{"formula": "substrate-free Hf0.5Zr0.5O2 film with a thickness of 6 cation layers, cut parallel to the (100) plane of the polar Pca21 crystal", "case": "polar along c, Hf and Zr alternating plane by plane, 1×2 supercell, clean, 1 Mg replacing Hf and 1 missing O per 51 Å² cell, dopants placed in the subsurface cation layer of the face that had the lower vacuum level prior to doping", "xc": "PBEsol on r2SCAN+rVV10 geometries", "remark": "the same calculation in r2SCAN+rVV10 missed its lab check; the doped film is only metastable with the dopants in the middle; includes a rearrangement of a face with the dopants in the middle", "segregation energy relative to the film centre, negative if favourable [eV per Mg]": -0.610}